At the HSE06 level, NiAs-type vanadium monotelluride (space group P6₃/mmc, No. 194) shows a computed band gap of 1.05 eV.
At the a learned potential, on a structure that the potential relaxed and DFT didn't level, Cs₄Cu₅ZnHf₂F₂₄ (space group C2/m, No. 12) shows an equilibrium volume V_0 from ML force field relaxation only (no DFT relaxation) of 16.60 Å³ per atom, an energy of formation ΔE_f from a machine-learned interatomic potential at the geometry optimized with that potential rather than DFT of -2.835 eV per atom and an energy relative to competing phases from a machine-learning potential, on a geometry optimized with the potential but not with DFT of 8 meV atom⁻¹.
At the r2SCAN+U level, BaTi₂O₄ (space group Immm, No. 71) shows a volume per atom of 13.1 Å³ per atom.
At the r2SCAN level, Na₄CdOF₄(110) surface (space group P4/nmm, No. 129) shows a surface formation energy of 0.46 J/m^2.
At the r2SCAN level, Hf₃ZrCrFeAl₆ (space group R3m, No. 160) shows a ρ of 7.34 g/cm³, an E_hull (compound itself excluded from the hull) of 7 meV atom⁻¹, a cohesive energy of 5.00 eV per atom and a DOS at E_F of 0.55 per eV per atom.
At the r2SCAN+rVV10 level, Sr₂Sb₂Te₃(112̄0) surface (space group R3̄m, No. 166) (remark: perhaps lowered by a distortion) shows a surface formation energy of 0.43 J/m^2.
According to r2SCAN, ZrSnS₃ (space group Pnma, No. 62) has a magnetic moment of 0.00 μB per atom.
According to r2SCAN, Cs₅Au₅HgBi₄ (space group P2/c, No. 13) has a volume per atom of 42.2 Å³ per atom.